First-principles data

Q: What does r2SCAN+rVV10 give for Bi1 S2 Sc1 [C2/c] (remark: metallic, and in good metals electrons carry most of the heat)?
A: The B/G is 3.38, the compressional wave velocity is 4.18 km/s, the speed of sound (transverse waves) is 1.92 km/s, the average sound speed v_avg is 2.17 km/s, the Debye temperature is 222 K and the lower limit of lattice thermal conductivity is 0.53 W/(m·K).

Q: What does r2SCAN give for Ca6 Cr2 H1 N6 [R-3]?
A: The B/G is 1.38, the compressional wave velocity is 7.45 km/s, the speed of sound (transverse waves) is 4.52 km/s, the average sound speed v_avg is 5.00 km/s, the Debye temperature is 614 K and the lower limit of lattice thermal conductivity is 1.6 W/(m·K).

Task: estimate the r2SCAN result for In2 Sr1 Y2 [P4/mbm] (remark: metallic, and in good metals electrons carry most of the heat).
Answer: B/G 1.68, compressional wave velocity 3.97 km/s, speed of sound (transverse waves) 2.29 km/s, average sound speed v_avg 2.54 km/s, Debye temperature 241 K and lower limit of lattice thermal conductivity 0.48 W/(m·K)

Q: What does r2SCAN give for Al1 Ba1 Ge1 [P6_3/mmc] (remark: metallic, and in good metals electrons carry most of the heat)?
A: The B/G is 1.27, the compressional wave velocity is 4.63 km/s, the speed of sound (transverse waves) is 2.87 km/s, the average sound speed v_avg is 3.16 km/s, the Debye temperature is 308 K and the lower limit of lattice thermal conductivity is 0.62 W/(m·K).

Task: estimate the r2SCAN+rVV10 result for Ca3 Sb4 Sr2 [P2_1/c].
Answer: B/G 1.67, compressional wave velocity 3.99 km/s, speed of sound (transverse waves) 2.31 km/s, average sound speed v_avg 2.56 km/s, Debye temperature 241 K and lower limit of lattice thermal conductivity 0.48 W/(m·K)

Q: What does r2SCAN give for Ca2 Ir1 Ni3 [R-3m] (remark: metallic, and in good metals electrons carry most of the heat)?
A: The B/G is 2.18, the compressional wave velocity is 4.98 km/s, the speed of sound (transverse waves) is 2.65 km/s, the average sound speed v_avg is 2.97 km/s, the Debye temperature is 353 K and the lower limit of lattice thermal conductivity is 0.91 W/(m·K).

Q: What does r2SCAN give for As1 Cu1 Eu1 [P6_3/mmc] (remark: metallic, and in good metals electrons carry most of the heat)?
A: The B/G is 1.45, the compressional wave velocity is 4.18 km/s, the speed of sound (transverse waves) is 2.51 km/s, the average sound speed v_avg is 2.77 km/s, the Debye temperature is 299 K and the lower limit of lattice thermal conductivity is 0.67 W/(m·K).

Q: What does r2SCAN give for Rh2 Sc1 Y1 [Fm-3m] (remark: metallic, and in good metals electrons carry most of the heat)?
A: The B/G is 3.11, the compressional wave velocity is 4.93 km/s, the speed of sound (transverse waves) is 2.34 km/s, the average sound speed v_avg is 2.63 km/s, the Debye temperature is 297 K and the lower limit of lattice thermal conductivity is 0.77 W/(m·K).

Task: estimate the r2SCAN result for Ga1 In1 Sc1 Zn1 [Pmmm] (remark: metallic, and in good metals electrons carry most of the heat).
Answer: B/G 1.46, compressional wave velocity 4.83 km/s, speed of sound (transverse waves) 2.89 km/s, average sound speed v_avg 3.19 km/s, Debye temperature 360 K and lower limit of lattice thermal conductivity 0.85 W/(m·K)

Q: What does r2SCAN give for Co2 Cu1 Sc6 [Immm] (remark: metallic, and in good metals electrons carry most of the heat)?
A: The B/G is 2.58, the compressional wave velocity is 5.09 km/s, the speed of sound (transverse waves) is 2.57 km/s, the average sound speed v_avg is 2.88 km/s, the Debye temperature is 321 K and the lower limit of lattice thermal conductivity is 0.80 W/(m·K).

Q: What does r2SCAN+rVV10 give for C6H5IN2O2 [P-1]?
A: The B/G is 2.03, the compressional wave velocity is 3.34 km/s, the speed of sound (transverse waves) is 1.82 km/s, the average sound speed v_avg is 2.03 km/s, the Debye temperature is 268 K and the lower limit of lattice thermal conductivity is 0.76 W/(m·K).

Task: estimate the r2SCAN result for CuRuO4 [Pnc2].
Answer: B/G 2.32, compressional wave velocity 6.90 km/s, speed of sound (transverse waves) 3.61 km/s, average sound speed v_avg 4.04 km/s, Debye temperature 559 K and lower limit of lattice thermal conductivity 1.7 W/(m·K)

Task: estimate the r2SCAN result for SrSnO3 [Imma].
Answer: B/G 2.22, compressional wave velocity 6.38 km/s, speed of sound (transverse waves) 3.39 km/s, average sound speed v_avg 3.78 km/s, Debye temperature 476 K and lower limit of lattice thermal conductivity 1.3 W/(m·K)

Q: What does r2SCAN give for C1 Mn2 Ni4 Zn2 [I4/mmm] (remark: metallic, and in good metals electrons carry most of the heat)?
A: The B/G is 1.94, the compressional wave velocity is 5.92 km/s, the speed of sound (transverse waves) is 3.27 km/s, the average sound speed v_avg is 3.64 km/s, the Debye temperature is 483 K and the lower limit of lattice thermal conductivity is 1.4 W/(m·K).

Task: estimate the r2SCAN+U result for Al2 As1 Mn1 O8 [Cmmm].
Answer: B/G 1.58, compressional wave velocity 9.42 km/s, speed of sound (transverse waves) 5.52 km/s, average sound speed v_avg 6.12 km/s, Debye temperature 874 K and lower limit of lattice thermal conductivity 2.6 W/(m·K)

Q: What does r2SCAN give for Rh12 Si1 Y4 [Im-3m] (remark: metallic, and in good metals electrons carry most of the heat)?
A: The B/G is 3.06, the compressional wave velocity is 5.12 km/s, the speed of sound (transverse waves) is 2.44 km/s, the average sound speed v_avg is 2.74 km/s, the Debye temperature is 323 K and the lower limit of lattice thermal conductivity is 0.87 W/(m·K).

Q: What does r2SCAN+U+rVV10 give for Br1 Fe1 O3 Sr2 [P4/nmm]?
A: The B/G is 1.43, the compressional wave velocity is 4.65 km/s, the speed of sound (transverse waves) is 2.79 km/s, the average sound speed v_avg is 3.09 km/s, the Debye temperature is 360 K and the lower limit of lattice thermal conductivity is 0.87 W/(m·K).

Task: estimate the r2SCAN result for Cu1 Ge1 Sr1 [I4_1md] (remark: metallic, and in good metals electrons carry most of the heat).
Answer: B/G 1.70, compressional wave velocity 4.44 km/s, speed of sound (transverse waves) 2.55 km/s, average sound speed v_avg 2.83 km/s, Debye temperature 297 K and lower limit of lattice thermal conductivity 0.66 W/(m·K)

Q: What does r2SCAN+rVV10 give for Na4CdP2 [R-3m]?
A: The B/G is 1.95, the compressional wave velocity is 4.29 km/s, the speed of sound (transverse waves) is 2.37 km/s, the average sound speed v_avg is 2.64 km/s, the Debye temperature is 266 K and the lower limit of lattice thermal conductivity is 0.57 W/(m·K).

Q: What does r2SCAN give for Ca3Ta3WN8 [R-3m] (remark: metallic, and in good metals electrons carry most of the heat)?
A: The B/G is 1.42, the compressional wave velocity is 6.65 km/s, the speed of sound (transverse waves) is 4.01 km/s, the average sound speed v_avg is 4.44 km/s, the Debye temperature is 569 K and the lower limit of lattice thermal conductivity is 1.5 W/(m·K).

Q: What does r2SCAN give for Co3 Ru1 [I4/mmm] (remark: metallic, and in good metals electrons carry most of the heat)?
A: The B/G is 2.58, the compressional wave velocity is 5.75 km/s, the speed of sound (transverse waves) is 2.91 km/s, the average sound speed v_avg is 3.26 km/s, the Debye temperature is 425 K and the lower limit of lattice thermal conductivity is 1.2 W/(m·K).

Task: estimate the r2SCAN result for Co1 Fe2 V1 [P4/mmm] (remark: metallic, and in good metals electrons carry most of the heat).
Answer: B/G 1.79, compressional wave velocity 6.04 km/s, speed of sound (transverse waves) 3.42 km/s, average sound speed v_avg 3.80 km/s, Debye temperature 494 K and lower limit of lattice thermal conductivity 1.4 W/(m·K)

Task: estimate the r2SCAN result for Al1 Hf1 Zn1 [P-6m2] (remark: metallic, and in good metals electrons carry most of the heat).
Answer: B/G 1.36, compressional wave velocity 5.25 km/s, speed of sound (transverse waves) 3.20 km/s, average sound speed v_avg 3.54 km/s, Debye temperature 411 K and lower limit of lattice thermal conductivity 0.99 W/(m·K)

Task: estimate the r2SCAN result for Ni1 Pd1 Rh4 [P4/mmm] (remark: metallic, and in good metals electrons carry most of the heat).
Answer: B/G 2.02, compressional wave velocity 5.57 km/s, speed of sound (transverse waves) 3.04 km/s, average sound speed v_avg 3.39 km/s, Debye temperature 423 K and lower limit of lattice thermal conductivity 1.1 W/(m·K)

Q: What does r2SCAN give for Bi3 In3 Zr10 [P-62m] (remark: metallic, and in good metals electrons carry most of the heat)?
A: The B/G is 2.29, the compressional wave velocity is 4.44 km/s, the speed of sound (transverse waves) is 2.33 km/s, the average sound speed v_avg is 2.61 km/s, the Debye temperature is 272 K and the lower limit of lattice thermal conductivity is 0.62 W/(m·K).

Q: What does r2SCAN+rVV10 give for Np1 Rb3 Se6 Sr2 [C2/m]?
A: The B/G is 1.75, the compressional wave velocity is 3.43 km/s, the speed of sound (transverse waves) is 1.95 km/s, the average sound speed v_avg is 2.17 km/s, the Debye temperature is 202 K and the lower limit of lattice thermal conductivity is 0.40 W/(m·K).

Q: What does r2SCAN+rVV10 give for KNb2PS10 [Pca21]?
A: The B/G is 2.01, the compressional wave velocity is 3.61 km/s, the speed of sound (transverse waves) is 1.98 km/s, the average sound speed v_avg is 2.20 km/s, the Debye temperature is 230 K and the lower limit of lattice thermal conductivity is 0.52 W/(m·K).

Task: estimate the r2SCAN+rVV10 result for Tb1 Te2 Tl1 [R-3m].
Answer: B/G 1.64, compressional wave velocity 2.96 km/s, speed of sound (transverse waves) 1.72 km/s, average sound speed v_avg 1.90 km/s, Debye temperature 175 K and lower limit of lattice thermal conductivity 0.34 W/(m·K)

Q: What does r2SCAN give for rankinite (tricalcium disilicate)?
A: The B/G is 1.93, the compressional wave velocity is 7.26 km/s, the speed of sound (transverse waves) is 4.02 km/s, the average sound speed v_avg is 4.47 km/s, the Debye temperature is 561 K and the lower limit of lattice thermal conductivity is 1.5 W/(m·K).

Task: estimate the r2SCAN result for actinium sesquioxide [P-3m1].
Answer: B/G 2.69, compressional wave velocity 4.21 km/s, speed of sound (transverse waves) 2.10 km/s, average sound speed v_avg 2.35 km/s, Debye temperature 266 K and lower limit of lattice thermal conductivity 0.67 W/(m·K)

Q: What does r2SCAN+U give for As1 Bi1 Cr1 O6 [C2]?
A: The B/G is 2.50, the compressional wave velocity is 5.98 km/s, the speed of sound (transverse waves) is 3.05 km/s, the average sound speed v_avg is 3.42 km/s, the Debye temperature is 447 K and the lower limit of lattice thermal conductivity is 1.3 W/(m·K).

Q: What does r2SCAN give for Al5 Ba4 Ca1 In1 [P-6m2] (remark: metallic, and in good metals electrons carry most of the heat)?
A: The B/G is 1.61, the compressional wave velocity is 3.69 km/s, the speed of sound (transverse waves) is 2.15 km/s, the average sound speed v_avg is 2.39 km/s, the Debye temperature is 225 K and the lower limit of lattice thermal conductivity is 0.45 W/(m·K).